First-principles data

According to scalar-relativistic r2SCAN, a free pair of neutral manganese and cadmium atoms (minimum-energy electronic state among those found) has an energy of the next electron configuration found above the lowest (1 Å apart) of 0.69 eV, an energy of the next electron configuration found above the lowest (1.1 Å apart) of 0.20 eV, an energy of the next electron configuration found above the lowest (1.2 Å apart) of 0.02 eV, an energy of the next electron configuration found above the lowest (1.3 Å apart) of 0.01 eV, an energy of the next electron configuration found above the lowest (1.4 Å apart) of 0.03 eV and an energy of the next electron configuration found above the lowest (1.5 Å apart) of 0.18 eV.
At the scalar-relativistic r2SCAN level, an isolated pair of neutral V and W atoms (lowest electronic state found) shows an energy of the next electron configuration found above the lowest (0.3 Å apart) of 0.85 eV, an energy of the next electron configuration found above the lowest (0.35 Å apart) of 0.62 eV, an energy of the next electron configuration found above the lowest (0.4 Å apart) of 0.38 eV, an energy of the next electron configuration found above the lowest (0.45 Å apart) of 0.20 eV, an energy of the next electron configuration found above the lowest (0.5 Å apart) of 0.27 eV and an energy of the next electron configuration found above the lowest (0.6 Å apart) of 0.16 eV.
According to scalar-relativistic r2SCAN, an isolated pair of neutral Ni and Sn atoms (lowest electronic state found) has an energy of the next electron configuration found above the lowest (2.2 Å apart) of 0.32 eV.
According to scalar-relativistic r2SCAN, a free pair of neutral niobium and platinum atoms (minimum-energy electronic state among those found) has an energy of the next electron configuration found above the lowest (0.35 Å apart) of 0.38 eV, an energy of the next electron configuration found above the lowest (0.4 Å apart) of 0.92 eV, an energy of the next electron configuration found above the lowest (0.45 Å apart) of 0.21 eV, an energy of the next electron configuration found above the lowest (0.5 Å apart) of 0.92 eV, an energy of the next electron configuration found above the lowest (0.6 Å apart) of 0.26 eV and an energy of the next electron configuration found above the lowest (0.8 Å apart) of 0.04 eV.
According to scalar-relativistic r2SCAN, a free pair of neutral chlorine and gold atoms (minimum-energy electronic state among those found) has an energy of the next electron configuration found above the lowest (0.3 Å apart) of 0.84 eV, an energy of the next electron configuration found above the lowest (0.35 Å apart) of 0.67 eV, an energy of the next electron configuration found above the lowest (0.4 Å apart) of 0.59 eV, an energy of the next electron configuration found above the lowest (0.45 Å apart) of 0.88 eV, an energy of the next electron configuration found above the lowest (0.5 Å apart) of 0.97 eV and an energy of the next electron configuration found above the lowest (0.7 Å apart) of 0.65 eV.
According to scalar-relativistic r2SCAN, a free pair of neutral yttrium and rhodium atoms (minimum-energy electronic state among those found) has an energy of the next electron configuration found above the lowest (0.3 Å apart) of 0.53 eV, an energy of the next electron configuration found above the lowest (0.35 Å apart) of 0.12 eV, an energy of the next electron configuration found above the lowest (0.4 Å apart) of 0.49 eV, an energy of the next electron configuration found above the lowest (0.45 Å apart) of 0.04 eV, an energy of the next electron configuration found above the lowest (0.5 Å apart) of 0.05 eV and an energy of the next electron configuration found above the lowest (0.6 Å apart) of 0.39 eV.
According to scalar-relativistic r2SCAN, a free pair of neutral copper and arsenic atoms (minimum-energy electronic state among those found) has an energy of the next electron configuration found above the lowest (0.35 Å apart) of 0.31 eV, an energy of the next electron configuration found above the lowest (0.4 Å apart) of 0.77 eV, an energy of the next electron configuration found above the lowest (0.45 Å apart) of 0.14 eV, an energy of the next electron configuration found above the lowest (0.5 Å apart) of 0.14 eV, an energy of the next electron configuration found above the lowest (0.9 Å apart) of 0.29 eV and an energy of the next electron configuration found above the lowest (1 Å apart) of 0.46 eV.
According to scalar-relativistic r2SCAN, a free pair of neutral potassium and chromium atoms (minimum-energy electronic state among those found) has an energy of the next electron configuration found above the lowest (1.3 Å apart) of 0.32 eV, an energy of the next electron configuration found above the lowest (1.4 Å apart) of 0.02 eV, an energy of the next electron configuration found above the lowest (1.5 Å apart) of 0.36 eV, an energy of the next electron configuration found above the lowest (1.6 Å apart) of 0.69 eV, an energy of the next electron configuration found above the lowest (2 Å apart) of 0.93 eV and an energy of the next electron configuration found above the lowest (2.2 Å apart) of 0.86 eV.
According to scalar-relativistic r2SCAN, a free pair of neutral tantalum and osmium atoms (minimum-energy electronic state among those found) has an energy of the next electron configuration found above the lowest (1 Å apart) of 0.23 eV, an energy of the next electron configuration found above the lowest (1.1 Å apart) of 0.20 eV, an energy of the next electron configuration found above the lowest (1.2 Å apart) of 0.03 eV, an energy of the next electron configuration found above the lowest (1.3 Å apart) of 0.31 eV, an energy of the next electron configuration found above the lowest (1.4 Å apart) of 0.61 eV and an energy of the next electron configuration found above the lowest (1.5 Å apart) of 0.91 eV.
At the scalar-relativistic r2SCAN level, a free pair of neutral palladium and platinum atoms (minimum-energy electronic state among those found) shows an energy of the next electron configuration found above the lowest (0.45 Å apart) of 0.03 eV, an energy of the next electron configuration found above the lowest (0.5 Å apart) of 0.43 eV, an energy of the next electron configuration found above the lowest (0.6 Å apart) of 0.69 eV, an energy of the next electron configuration found above the lowest (0.7 Å apart) of 0.15 eV, an energy of the next electron configuration found above the lowest (0.8 Å apart) of 0.39 eV and an energy of the next electron configuration found above the lowest (0.9 Å apart) of 0.04 eV.
At the scalar-relativistic r2SCAN level, a free pair of neutral niobium and lutetium atoms (minimum-energy electronic state among those found) shows an energy of the next electron configuration found above the lowest (0.8 Å apart) of 0.16 eV, an energy of the next electron configuration found above the lowest (0.9 Å apart) of 0.76 eV, an energy of the next electron configuration found above the lowest (1 Å apart) of 0.94 eV, an energy of the next electron configuration found above the lowest (1.1 Å apart) of 0.97 eV, an energy of the next electron configuration found above the lowest (1.2 Å apart) of 0.57 eV and an energy of the next electron configuration found above the lowest (1.3 Å apart) of 0.01 eV.
At the scalar-relativistic r2SCAN level, a free pair of neutral bromine and rubidium atoms (minimum-energy electronic state among those found) shows an energy of the next electron configuration found above the lowest (1.1 Å apart) of 0.53 eV, an energy of the next electron configuration found above the lowest (1.2 Å apart) of 0.49 eV, an energy of the next electron configuration found above the lowest (1.3 Å apart) of 0.07 eV and an energy of the next electron configuration found above the lowest (1.4 Å apart) of 0.09 eV.
According to scalar-relativistic r2SCAN, a free pair of neutral bromine and palladium atoms (minimum-energy electronic state among those found) has an energy of the next electron configuration found above the lowest (1.5 Å apart) of 0.64 eV, an energy of the next electron configuration found above the lowest (1.6 Å apart) of 0.54 eV, an energy of the next electron configuration found above the lowest (1.8 Å apart) of 0.25 eV, an energy of the next electron configuration found above the lowest (2 Å apart) of 0.02 eV and an energy of the next electron configuration found above the lowest (2.2 Å apart) of 0.12 eV.
According to scalar-relativistic r2SCAN, an isolated pair of neutral Ca and Nb atoms (lowest electronic state found) has an energy of the next electron configuration found above the lowest (2 Å apart) of 0.50 eV, an energy of the next electron configuration found above the lowest (2.2 Å apart) of 0.42 eV and an energy of the next electron configuration found above the lowest (2.4 Å apart) of 0.36 eV.
At the scalar-relativistic r2SCAN level, an isolated pair of neutral Al and Cr atoms (lowest electronic state found) shows an energy of the next electron configuration found above the lowest (0.15 Å apart) of 0.13 eV, an energy of the next electron configuration found above the lowest (0.2 Å apart) of 0.55 eV, an energy of the next electron configuration found above the lowest (0.3 Å apart) of 0.73 eV, an energy of the next electron configuration found above the lowest (0.35 Å apart) of 0.16 eV, an energy of the next electron configuration found above the lowest (0.4 Å apart) of 0.70 eV and an energy of the next electron configuration found above the lowest (0.8 Å apart) of 0.32 eV.
According to scalar-relativistic r2SCAN, an isolated pair of neutral Si and Re atoms (lowest electronic state found) has an energy of the next electron configuration found above the lowest (0.35 Å apart) of 0.42 eV, an energy of the next electron configuration found above the lowest (0.4 Å apart) of 0.73 eV, an energy of the next electron configuration found above the lowest (0.7 Å apart) of 0.81 eV, an energy of the next electron configuration found above the lowest (0.8 Å apart) of 0.80 eV, an energy of the next electron configuration found above the lowest (1.1 Å apart) of 0.72 eV and an energy of the next electron configuration found above the lowest (1.2 Å apart) of 0.33 eV.